DFT results

When trigonal PbSi3C2Ge2 [P3m1] is calculated with DFT (PBE), the average volume per atom is 17 A^3/atom.

When cubic Pb2YNbO6 [Fm-3m] is calculated with DFT-LDA, the minimum optical phonon frequency ω_min at the Γ point (imaginary modes negative) is -205.3 cm^-1.

When trigonal Ge2SbAsTe5 [P3m1] (+1.5% biaxial strain in the (0001) plane, other dimensions held) is calculated with rev-vdW-DF2, the strain energy is 4.201 meV per atom and the avg. in-plane stress (+ = tension) is 1.529 GPa.

When orthorhombic HfZr2NbO8 [Pmm2] (-0.8% uniaxial strain along [001]) is calculated with DFT (PBE), the strain energy is 0.648 meV per atom and the σ_uniaxial (tensile > 0) is -2.009 GPa.